We ran DFT-r2SCAN on BaFe$_{4}$As$_{12}$ skutterudite and found that its average QTAIM charge of Ba is 1.24 e, its average QTAIM charge of Fe is 0.32 e and its average QTAIM charge of As is -0.21 e.
We ran DFT-r2SCAN on AgAuGa$_{2}$S$_{4}$ [I-4, No. 82] and found that its electric field gradient V$_{zz}$ at Au is 10.1 ×10²¹ V/m², its Au quadrupolar asymmetry parameter η$_{Q}$ is 0.00, its Au quadrupolar coupling constant C$_{Q}$ (absolute value) is 134 MHz and its highest nuclear quadrupole resonance frequency of gold is 67.0 MHz.
When the Mössbauer hyperfine parameters of 193Ir in TaNi$_{2}$Ir [Cmcm, No. 63] is calculated with DFT-r2SCAN, the Ir quadrupole splitting is 2.20 mm/s, the electric field gradient V$_{zz}$ at Ir is 12.8 ×10²¹ V/m² and the Ir quadrupolar asymmetry parameter η$_{Q}$ is 0.85.
We ran HSE06 with spin–orbit coupling on beta-HfNI and found that its S (undoped, 600 K) is 263 μV K⁻¹.